Simulation summary

Calculations on a primary O recoil in alumina (Al2O3) (corundum phase, 190 atoms, 0 K, recoil atom 4-fold coordinated by Al, initial velocity at ≈3° to [0001] and 49° to the vector toward a coordinating atom, along a line passing 0.3 Å from the O atom 4.3 Å in front) with r²SCAN molecular dynamics yield a max. KE of any other atom (E_PKA = 32.6 eV) of 3.2 eV and a max. KE of any other atom (E_PKA = 35.7 eV) of 4.0 eV.
With r²SCAN molecular dynamics, we obtain for a primary O recoil in hafnium oxide (HfO2) (baddeleyite structure, monoclinic angle β = 99°, a < b < c, 0 K, cell size 192 atoms, knock-on atom 4-coordinated by hafnium, initial momentum tilted about 3° from [-100] and 43° from one of its outward bond vectors, recoil axis offset 1.2 Å from the oxygen atom 2.2 Å ahead) (remark: may be off, as a trajectory didn't conserve energy well) a max. KE of any other atom (E_PKA = 20.6 eV) of 2.5 eV.
With r²SCAN molecular dynamics, we obtain for a primary C recoil in carbon (C) (space group Fd-3m, no. 227) (primary knock-on atom with 4 bonds to C, directed along [-1 -0.32 -0.49], 54° from head-on with a bonded neighbor, aimed 0.4 Å wide of the C atom 2.9 Å ahead, 184-atom system at 0 K) a max. KE of any other atom (E_PKA = 11.9 eV) of 1.7 eV, a max. KE of any other atom (E_PKA = 17.2 eV) of 2.3 eV, a max. KE of any other atom (E_PKA = 20.6 eV) of 1.7 eV, a max. KE of any other atom (E_PKA = 24.8 eV) of 3.5 eV, a max. KE of any other atom (E_PKA = 29.7 eV) of 4.5 eV and a max. KE of any other atom (E_PKA = 35.7 eV) of 8.2 eV.
Calculations on a recoiling As atom in GaAs (space group F-43m) (bonded to 4 Ga, 144-atom cell at 0 K, kicked along [0.32 -0.48 1], 26° from pointing at a bonded neighbour, on a line that passes 1.1 Å from the Ga atom 2.2 Å ahead) with r²SCAN molecular dynamics yield a max. KE of any other atom (E_PKA = 6.91 eV) of 2.8 eV, a max. KE of any other atom (E_PKA = 8.29 eV) of 3.4 eV, a max. KE of any other atom (E_PKA = 9.95 eV) of 4.1 eV, a max. KE of any other atom (E_PKA = 11.9 eV) of 4.8 eV, a max. KE of any other atom (E_PKA = 14.3 eV) of 5.8 eV and a max. KE of any other atom (E_PKA = 15.7 eV) of 6.3 eV.
Calculations on a primary O recoil in magnesium oxide (MgO) (space group Fm-3m, no. 225) (184-atom cell, T = 0 K, struck atom bound to 6 Mg atoms, initial momentum tilted about 3° from [211] and 33° from the direction of a bonding partner, Mg atom 1.8 Å forward along the recoil axis at a lateral offset of 1.1 Å) with r²SCAN molecular dynamics yield a max. KE of any other atom (E_PKA = 42.8 eV) of 17.0 eV, a max. KE of any other atom (E_PKA = 51.4 eV) of 22.3 eV and a max. KE of any other atom (E_PKA = 61.6 eV) of 26.2 eV.